{"formula": "α-cristobalite SiO2(101) with a single-silanol density of 4.9 nm⁻²", "case": "band of the torsion of OH bonded to Si (one mode per cell) at the reacting site after the step O-H* + SiMe2(NMe2)2 → O-SiMe2(NMe2)* + HNMe2, in-plane cell area of 1.6 nm²", "xc": "r²SCAN+rVV10", "remark": "such values missed their lab check in r2SCAN+rVV10; the product may have lower forms", "harm. freq. [1/cm]": 1060}
{"formula": "silicon", "case": "C_{i}-N_{i} associate, charge -1, Cs symmetry, local vibrational mode: the 2nd highest of 6", "xc": "RPBE at r²SCAN's lattice", "harmonic wavenumber for a supercell of 64 lattice sites with single-k-point sampling [1/cm]": 995}
{"formula": "beta-Si3N4", "sg": "P63/m", "case": "interstitial C, charge +1, C1 symmetry, local vibrational mode: the highest of 2, mainly a stretch of N-C", "xc": "r2SCAN", "harm. freq. [1/cm]": 1375, "harmonic frequency with ¹³C substituted for ¹²C at the defect C atom [1/cm]": 1344, "harmonic frequency ω with nitrogen-15 substituted for one nitrogen-14 atom at a distance of 1.36 Å from the defect's carbon [1/cm]": 1359}